DFT results

compound & symmetry & system & theory & net spin moment [μB/atom] \\
\hline
Co$_2$Fe$_2$Mn$_3$ & Fmmm, No. 69 & +1.6% uniaxial strain along [001] & DFT (r2SCAN) & 2.89 \\
Fe$_8$GeSiY$_2$ & Immm, No. 71 & - & MVS & 1.60 \\
CrMoSb$_4$ & Cm, No. 8 & - & hybrid DFT (HSE06) & 0.00 \\
Au$_3$Co$_3$Fe & Cm, No. 8 & - & DFT (PBEsol) & 1.11 \\